formula & symmetry & case & method & remark & result \\
\hline
W & Im3̄m, No. 229 & periodically ordered alloy containing 1 Cr_W per 16 W lattice sites, neutral W15Cr cell of symmetry Pm-3m, in tension along [100], other stresses relaxed & r2SCAN & run without spin, though a magnetic state lies lower at the highest stress & lateral strain ε_lat normal to the plane containing the load axis and [010] at 15% longitudinal tensile strain -4.4 %; lateral strain ε_lat normal to the plane containing the load axis and [010] at 17.5% longitudinal tensile strain -5.3 %; lateral strain ε_lat normal to the plane containing the load axis and [010] at 20% longitudinal tensile strain -6.4 % \\
HfZrO4 & Pc & Sr on Hf's site next to a vacancy of O, polar orthorhombic phase, Hf and Zr in alternate (001) planes, charge +1, spin 1/2, on the O site with 2 Hf and 1 Zr at a mean 2.11 Å, about C1 symmetry, nucleus: Zr with 7 O at 2.06 to 2.29 Å, 2.09 Å from the atom with the most spin & PBEsol on HSE06 geometries & this charge is never the stable one; the isotropic part is numerically unsure by about 3 MHz; the isotropic part lacks core polarization & ⁹¹Zr Fermi contact term A_iso 9.72 MHz \\
Ge dangling bond with mixed back-bonding (two Si, one Ge) near SiO₂-covered relaxed Si₀.₅Ge₀.₅(001) & - & 0.5 Å into the Si0.5Ge0.5 from interface 2, total charge 0, reaction: Ge• + HCl → Ge-Cl + H & r²SCAN+rVV10 & one path at one site in one model; a route with other bond changes is lower; the released atom ends up bonded, not free; not checked against measurements & relative energy of the transition state (zero: separated neutral dangling bond and HCl gas molecule) 0.77 eV \\
C_S + C_S defect pair, side by side in one S plane, in free-standing 1L 2H-WS₂ & - & - & HSE06 & not checked against measurements & binding energy Eb (neutral defects, positive if bound) 0.05 eV \\
hydroxylated wurtzite ZnO(0001), with 5.6 bridging OH per nm² & - & reaction O-H* + O-ZnCl* → (O)2Zn* + HCl (later ligand exchange; following O-H* + ZnCl2 → O-ZnCl* + HCl; the grafted Zn is bonded to one O and one OH of the surface), 1.08 nm² cell & r²SCAN+rVV10 & the polar slab has an unscreened field & reaction-induced change in the cell's outward surface dipole, with any gaseous byproduct removed, relative to the surface before the step -0.11 e Å \\
sixfold-coordinated site on GaF₃(011̄2) & - & reaction Ga* + 3 F* + 2 HBr(g) → Ga vacancy + GaFBr2(g) + 2 HF(g) at a top Ga atom (originally bonded to 6 F), 2.01 nm² cell & ωB97M-V//r²SCAN+rVV10 & r2SCAN+rVV10 missed its lab check on which materials etch & overall reaction energy, normalised to the number of atoms removed 3.29 eV \\
β-Si₃N₄(0001) slab capped with 6.0 OH/nm² and 6.0 NH/nm² & - & etch step (*N)2SiF2 + HF(g) → (*N)SiF3 + *NH (HF breaking the Si-N back bond; once the site has reacted with 1 HF; the site also has a dative bond to *NH2), 1.50 nm² cell & HSE06-D3(BJ)//r²SCAN+rVV10 & not checked against measurements; the surface is metastable, as it has a lower form & initial-state adsorption energy Ead (negative for binding) -0.65 eV; product energy minus the sum of the isolated reactant energies -0.84 eV \\
aq. reaction producing SiH₂(OH)(NH₂) + H₂ from SiH₃(NH₂) + H₂O & - & undissociated molecules at 1 mol/L in pure water, no explicit solvent & LC-ωPBE-D3(BJ)/SMD//B3LYP-D4 & checked against only a few measurements & change in Gibbs energy on reaction at 25 °C -77.6 kJ mol⁻¹ \\
amorphous oxide with a metal composition of In:Ga:Zn = 2:1:3 & - & O atom (bonded to 2 In and 2 Zn; 2.35 Å from the defect) at interstitial H (charge -1; as H on metal; nearest metals Zn at 1.9 Å, In at 1.9 Å, Zn at 2.1 Å, Zn at 2.2 Å and In at 3.4 Å) & r2SCAN & such values missed their lab check; a learned potential made the glass; usually not the lowest form at this charge; includes a lasting rearrangement of the glass & C_Q(¹⁷O) -4.20 MHz; electric-field-gradient (EFG) asymmetry η 0.10 \\
amorphous SiO2 with 4.1 OH per nm² & - & band of the bend of OH bonded to Si (mixed with the Si-O stretch of OH bonded to Si; motion of the slab's own bonds; the 2nd highest in wavenumber of 3 such; one mode per cell) at the reacting site before the step O-H* + O-Si(nPr)Cl2* → (O)2Si(nPr)Cl* + HCl (earlier: Si(nPr)Cl3 binds at O-H and loses Cl as HCl), 1.5 nm² cell & r²SCAN+rVV10 & not checked against measurements; one small patch, and a learned potential made the glass & out-of-plane IR intensity per cell 45 km/mol \\
Si & - & germanium–zinc complex (Ge_Si–Zn_Si), net spin 2 μB at charge 0 and 1 μB at charge -1 & DD-r²SCAN & the spin is unsure & ε(0/−1) − Ev 0.30 eV; Ec − ε(0/−1) 0.85 eV \\
a-Ta₂O₅ with 4.7 OH/nm² & - & reaction O-H* + O-AlCl2* → (O)2AlCl* + HCl (later ligand exchange; following O-H* + AlCl3 → O-AlCl2* + HCl; the grafted Al is bonded to one O and two OH of the surface), 1.27 nm² cell & RPBE//r²SCAN+rVV10 & r2SCAN+rVV10 missed its lab check on barriers; one patch of a glass that a learned potential made & activation energy Ea 0.91 eV; activation energy of the reverse reaction starting from the adsorbed products 0.05 eV; maximum uphill energy along the full pathway through desorption, from any state to any later one 0.92 eV \\
product complex in the VOCl₂ + CH₃Cl abstraction channel of the gas-phase VOCl₃ + CH₃ reaction & - & doublet & r²SCAN-D4//ωB97X-D3(BJ) & not checked against measurements & enthalpy at 298 K with respect to the infinitely separated reactants -63.2 kJ mol⁻¹ \\
amorphous indium-zinc oxide (1:3 In:Zn) & - & O atom (bonded to 4 Zn; 2.67 Å from the defect) at interstitial H (charge -1; as a hydroxyl; nearest metals Zn at 2.4 Å, Zn at 2.7 Å, Zn at 2.7 Å, In at 2.8 Å and In at 2.9 Å) & r2SCAN & such values missed their lab check; a learned potential made the glass; it may ionize in a larger cell; metals trap two of the electrons, and in HSE06 such forms are almost never as stable as charge +1; includes a lasting rearrangement of the glass & C_Q(¹⁷O) -1.85 MHz; electric-field-gradient (EFG) asymmetry η 0.77 \\
bare anatase TiO₂(101) & - & reaction Ti* + 4 CH3COOH(g) → Ti vacancy holding 4 H + Ti(CH3COO)4(g) at a top Ti atom (originally bonded to 5 O), 1.55 nm² cell & RPBE//r²SCAN+rVV10 & r2SCAN+rVV10 missed its lab check on which materials etch; the last uptake includes an O atom's return to its site & overall reaction energy, normalised to the number of atoms removed 0.07 eV \\
the aqueous cleavage of the Si-Sb bond of SiH2(OH)-SbH2 (a cluster model of antimony-doped silicon) by water (helped by NH3) & - & 3 further explicit waters, etchant at 1 mol/L, associative path & PBE0-D3(BJ)/SMD//B3LYP-D4 & this method missed its lab check & effective activation Gibbs energy at 25 °C (maximum rise above the lowest preceding minimum, reactants included) 50.9 kJ mol⁻¹; base-10 logarithm of the per-bond Eyring rate in s⁻¹ at 25 °C and an etchant concentration of 1 mol L⁻¹ 3.9 \\